According to DFT (LDA), SrCuGa3 (space group I4mm) has a net moment of 0.00 μB/atom.